HSE06 gives C10H8Cu3I3N2S [No. 2] a theoretical band gap of 2.11 eV. r2SCAN gives RhNiCo2 [No. 119] a theoretical band gap of 0.00 eV. HSE06 predicts that BiMnSe3 [P21/m] has a theoretical band gap of 0.00 eV. HSE06 predicts that Ca2SrTeO6 [No. 148] has a theoretical band gap of 5.21 eV. HSE06 gives Ti4K4OBr12 [No. 12] a theoretical band gap of 1.95 eV. HSE06 gives PtSrF6 [No. 166] a theoretical band gap of 4.79 eV. r2SCAN predicts that KRhU2S4 [Cmcm] has a theoretical band gap of 0.00 eV. r2SCAN+U predicts that MnNiSbO6 [No. 163] has a theoretical band gap of 0.00 eV. HSE06 predicts that LaCsP4O12 [No. 4] has a theoretical band gap of 7.18 eV. HSE06 predicts that BiMg2CrO6 [Cmcm] has a theoretical band gap of 1.87 eV. r2SCAN gives Al2ZnAu4La [No. 166] a theoretical band gap of 0.00 eV. r2SCAN gives V4Rh5Zn [P4/mmm] a theoretical band gap of 0.00 eV. r2SCAN+rVV10 gives CdLaTlSe3 [No. 63] a theoretical band gap of 2.06 eV. HSE06 gives C12H13N3O3 [No. 2] a theoretical band gap of 2.30 eV. HSE06 predicts that CsRb(BH4)2 [R-3m] has a theoretical band gap of 6.88 eV. HSE06 gives La5PS4 [No. 139] a theoretical band gap of 0.00 eV. r2SCAN gives Ni3Zr2Si5 [No. 72] a theoretical band gap of 0.00 eV. HSE06 predicts that Rb3GdI4Br2 [C2] has a theoretical band gap of 4.52 eV. HSE06 gives K2BaCeO4 [P2/m] a theoretical band gap of 3.95 eV. HSE06 gives KPu2Br5 [Immm] a theoretical band gap of 0.75 eV. HSE06 gives NiZrGe [No. 186] a theoretical band gap of 0.00 eV. HSE06 predicts that Y4GeTe3 [No. 65] has a theoretical band gap of 0.00 eV. r2SCAN gives Zn3AuPtNiZr3 [No. 174] a theoretical band gap of 0.00 eV. HSE06 gives Ag5GdBa2Se6 [No. 12] a theoretical band gap of 1.92 eV. GW (G0W0@r2SCAN) gives α-PbO2-type MnF2 a theoretical band gap of 6.07 eV. Measurements on MnF2 (rutile, P42/mnm) find a band gap of 9.0 eV. HSE06 predicts that La4PNS2 [P2/m] has a theoretical band gap of 0.00 eV. HSE06 gives Os2RbCsO8 [No. 12] a theoretical band gap of 1.50 eV. HSE06 predicts that Na2LiTlCl6 [R3] has a theoretical band gap of 3.83 eV. HSE06 gives Sc2MoO6 [P42/mnm] a theoretical band gap of 3.08 eV. HSE06 predicts that C8H12N2O4 [No. 2] has a theoretical band gap of 4.68 eV. r2SCAN gives Zn3RuZr2 [No. 166] a theoretical band gap of 0.00 eV. HSE06 gives PaSr2Cl8 [No. 12] a theoretical band gap of 3.32 eV.